Calculated properties

compound	symmetry	system	theory	remark	result
In on Ta's site in amorphous Ni50Ta50	-	mean over sites	PBEsol on r²SCAN geometries	not checked against measurements; a learned potential made the glass; only 2 sites gave a value	substitution energy (against bulk In and bulk Ta) 0.41 eV
amorphous Ga-Zn-O with Ga:Zn = 1:1	-	Ga atom (bonded to 4 O; 3.30 Å from the defect) at an O vacancy (charge +2; the missing O was bonded to 2 Ga and 1 Zn; nearest metals Ga at 1.9 Å, Zn at 2.0 Å, Ga at 2.7 Å, Ga at 3.3 Å and Zn at 3.4 Å)	DFT-r2SCAN	not checked against measurements; a learned potential made the glass; without the cell's charged background, about 0.2 eV higher per unit of positive charge; with the core hole its sign may differ	initial-state Ga 1s binding-energy shift (relative to its element's mean in the defect-free film) -0.02 eV; initial-state Ga 1s binding-energy shift (relative to the same atom without the defect) 0.19 eV
(101) surface of α-cristobalite SiO₂ with a single-silanol density of 4.9 nm⁻²	-	surface O atom (bonded to Si, and to Sb of the adsorbate; 0.4 Å below the adsorbate-free surface's top heavy atom) beside the adsorbed product of the step O-H* + Sb(NMe2)3 → O-Sb(NMe2)2* + HNMe2, areal coverage of 0.61 per square nanometer	r²SCAN ΔSCF on r²SCAN+rVV10 geometries	its lab check passed, but had no case like this; the product may have lower forms	initial-state part of the O 1s shift (relative to the substrate's own line) -0.34 eV
one F atom replacing one O atom in amorphous In-Ga-Zn oxide (In:Ga:Zn atomic ratio 3:1:2)	-	mean across sites, E_F at CBM, reservoirs ½F₂ and ½O₂	HISS	a learned potential made the glass; not checked against measurements; some sites trap no further electrons	formation energy (charge +1) -0.77 eV
amorphous oxide with a metal composition of In:Ga:Zn = 2:1:2	-	O atom (bonded to 2 In and 1 Zn; 2.73 Å from the defect) at an O vacancy holding two H (charge 0; as two H on metals; the missing O was bonded to 3 In and 1 Zn; nearest metals In at 2.0 Å, Zn at 2.1 Å, In at 2.2 Å, In at 2.3 Å and Zn at 3.6 Å)	DFT-r2SCAN	not checked against measurements; a learned potential made the glass; with the core hole its sign may differ	initial-state O 1s binding-energy shift (relative to its element's mean in the defect-free film) -0.35 eV; initial-state O 1s binding-energy shift (relative to the same atom without the defect) -0.05 eV
amorphous InGaZnO₄ surface model (OH coverage = 6.9 nm⁻²)	-	band of the Mo-O stretch of O bonded to Ga and Mo (mixed with the Ga-O stretch of O bonded to Ga and Mo; bend of OH bonded to two Zn; one mode per cell) at the reacting site before the step O-MoO2Cl* + H2O → O-MoO2(OH)* + HCl (earlier: MoO2Cl2 binds at O-H and loses Cl as HCl), in-plane cell area of 1.2 nm²	DFT-PBEsol	such values missed their lab check in r2SCAN+rVV10; one small patch, and a learned potential made the glass	harmonic wavenumber 824 cm-1
the second transition state in the aqueous cleavage of the Ge-Si bond of GeH2(SiH3)-SiH3 (a cluster model of SiGe) by F⁻	-	2 further explicit waters, etchant at 1 mol/L, direct path with no adduct; at this point: H transfer	B3LYP-D4/C-PCM	-	Ge-Si distance (bond to the leaving group) 4.252 Å; magnitude of the imaginary frequency 1063 cm-1
N adatom on Mo(100)	-	-	transition-state theory on RPBE with PBEsol's prefactor	the same calculation in r2SCAN+rVV10 missed its lab check on barriers; probably depends on the cell's size	rate per path of hopping in the easiest direction (25 °C) 0.0090 s⁻¹; rate per path of hopping in the easiest direction (100 °C) 9.1 s⁻¹; rate per path of hopping in the easiest direction (250 °C) 24000 s⁻¹; rate per path of hopping in the easiest direction (400 °C) 1.9e+06 s⁻¹
gas-phase dissociation TiCl3(hfac)⁻ → TiCl2(hfac)⁻ + Cl	-	hfac: hexafluoroacetylacetonato	ωB97M-V//ωB97X-D3(BJ)	not checked against measurements; far from the other functionals; spin-contaminated	dissociation energy at 0 K 3.11 eV
bilayer of a-Al₂O₃ on top of a-InGaZnO₄	-	Zn atom (bonded to 1 H at 1.79 Å and 3 O at 1.90 to 2.04 Å; bonded to the added H; 1.7 Å into the amorphous InGaZnO4 from the interface) at an O vacancy with added 2 H (charge +2; 1.7 Å into the amorphous InGaZnO4 from the interface) in a stack	PBEsol ΔSCF on HSE06 geometries	atoms' shifts narrowly missed their lab check; one small model of the interface	core-level Zn 2p binding-energy shift (relative to the mean line inside the amorphous InGaZnO4 without the defect) 1.07 eV; initial-state part of the Zn 2p shift (relative to the mean line inside the amorphous InGaZnO4 without the defect) 1.17 eV; final-state (screening) part of the Zn 2p shift (relative to the mean line inside the amorphous InGaZnO4 without the defect) -0.10 eV
AlAs	F4̄3m, no. 216	As_Al at the Al core of the 90° Shockley partial dislocation, Burgers vector 1/6⟨112⟩, line along ⟨110⟩, glide plane (111), core structure: glide set, with the double-period reconstruction, one defect per 16.1 Å of line	HSE06 on r²SCAN geometries	the same calculation in r2SCAN missed its lab check in Si; includes the potential of a charged line, which depends on the cell	binding energy to the dislocation (positive if they attract, Fermi level 0.94 eV above the valence band) 2.20 eV; binding energy to the dislocation (positive if they attract, Fermi level 1.68 eV above the valence band) 1.54 eV
hafnon (HfSiO₄)	-	H-Ti pair (Hᵢ–Ti(Hf)), charge 0, C1 symmetry, local vibrational mode: the 2nd highest of 3, in a phonon gap	HSE06 at r²SCAN's lattice	its lab check passed, but had no case like this	harmonic wavenumber 797 cm-1